Computed values

## In2Ir2Mg3 [#166], (11-20) surface plane
r2SCAN meta-GGA results
surface formation energy: 1.19 J m⁻²

## LiMnO4V [#63]
Boltzmann equation in r2SCAN+U results
relative contribution of phonon coherences to the lattice thermal conductivity at 300 K (BTE, r2SCAN+U): 7.00 %
mean phonon Γ/ω at 300 K (r2SCAN+U BTE): 4.20 %

## TbRh3Be2 [P6/mmm]
Meep, on r2SCAN results
polarization extinction ratio (PER) of the wire grid at 248 nm: 26.1 dB
WGP transmittance at 248 nm: 45 %

## CFMgO3Rb [#189], temperature: 300, mass of: Rb, mass: 23.0
Boltzmann equation in r2SCAN, with Rb's mass set to 23 results
mean relative phonon linewidth at 300 K (BTE, r2SCAN, one element's mass changed): 28.92 %

## In11La5Ni6 [#65]
r2SCAN meta-GGA results
phonon-limited resistivity at 300 K along the most conductive direction (r2SCAN, with any spin-orbit correction): 25.56 uOhm cm

## Cu2TeBr [P4mm]
r2SCAN meta-GGA results
crystal density: 5.69 g/cc
formation energy with respect to competing phases: 13 meV/atom
cohesion energy: 3.07 eV per atom
electronic density of states at the Fermi level N(E_F): 0.28 per eV per atom

## BaBiPd2 [#59]
r2SCAN+rVV10 results
G: 16 GPa
Young modulus: 42 GPa

## NiAs-type BeSe, (11-20) surface plane
r2SCAN meta-GGA results
surface formation energy: 0.12 J m⁻²